With r2SCAN shifted to the HSE06 gap, we obtain for Na2CuO2 [Immm] a calculated absorption threshold measured from the band-gap energy of 0.20 eV, a direct-transition absorption onset at α = 10 × 10⁴ cm⁻¹ of 2.77 eV, an α at 589 nm (direct transitions only) of 0.00 per μm and a limiting efficiency of a 0.5-micrometre-thick solar cell based on the direct absorption spectrum of 9.4 %. With r2SCAN meta-GGA, we obtain for Cu2 Sr3 Zn4 [P-6m2, #187] an unscreened plasma energy of the conduction electrons of 5.01 eV, a lowest principal unscreened plasma frequency of 3.43 eV, a lowest bulk plasmon energy of 10.12 eV, a localized surface plasmon resonance quality factor −ε_1/ε_2 at 633 nm of 1.6, a solar absorptance of an opaque sample of 28 % and a daylight transmittance of a 10 nm film of 46 %. Calculations on C15 YRh2 with r2SCAN meta-GGA yield an electron occupation of the 4d subshell per yttrium atom of 2.0, an E_F-referenced center of mass of the occupied Y 4d partial DOS of -2.58 eV, an electron occupation of the 4d subshell per rhodium atom of 8.3 and an E_F-referenced center of mass of the occupied Rh 4d partial DOS of -2.59 eV. Calculations on Ag1 Bi1 O1 S1 [Pcca, #54] with r2SCAN meta-GGA yield an average electron effective mass of 0.32 m_0. Calculations on As2 Bi1 La6 Te3 [C2/m, #12] with r2SCAN+rVV10 yield an unsigned quadrupole coupling constant (QCC) of As of 7.32 MHz and a highest NQR transition frequency for As of 4.04 MHz. With r2SCAN meta-GGA, we obtain for O6 S1 Y2 [I-42m, #121] a minimum S–O interatomic distance of 1.47 Å and a minimum Y–O interatomic distance of 2.26 Å. Calculations on Nb1 Np1 O6 Rb1 [Imma, #74] with HSE06 hybrid DFT yield a calculated minimum direct energy gap of 3.23 eV. Calculations on Ge2 Mn3 Y1 [P6_3/mmc, #194] with r2SCAN meta-GGA yield a volume of 17.7 Å^3/atom.